Simulation summary

C4H5N3Se (space group #2), under 1.5 GPa pressure by rVV10 (remark: doubtful: the cell isn't fully relaxed; without LO-TO splitting) => maximum zone-center phonon frequency (no LO-TO splitting) 3138 cm-1
TiRbPO5 (space group #33), under 2.5 GPa pressure by PBEsol => total (electronic + ionic) dielectric constant 19.2 [observed: TiRbPO5 (orthorhombic, Pna21) at ambient pressure: static permittivity 13 (single crystal, effective value)]
Ni2RhAl5 intermetallic (space group #3) by SevenNet-l3i5 (machine-learned potential) (remark: without LO-TO splitting) => maximum zone-center phonon frequency (no LO-TO splitting) 473 cm-1
TaZnAl2 intermetallic (space group #139) by BLYP => enthalpy of formation -0.18 eV/atom
tantalum niobium carbide (TaNbC2) (space group #164), under 16 GPa pressure by r2SCAN => dilatation ΔV/V -5.443 %
FeCo2Ga intermetallic (space group #123) by SevenNet-0 (machine-learned potential) => frequency of the lowest Γ-point optical mode (negative values denote imaginary frequencies) 93.08 cm-1
Ba3GeAlSn2 (space group #44), under uniaxial strain of -3% in the [100] direction by HISS => calculated energy gap 0.00 eV
ScNb3Co8 (space group R3m) by HSE06 => calculated energy gap 0.00 eV